At the DFT (PBEsol) level, orthorhombic SnGeO4 (Cmmm) (+0.75% shear strain between [100] and [001]) shows a theoretical band gap of 0.96 eV.

At the DFT-LDA level, Ni4GeSi3 (R3) (-2.25% biaxial strain in the (10-10) plane, other dimensions held) shows a theoretical band gap of 0.00 eV.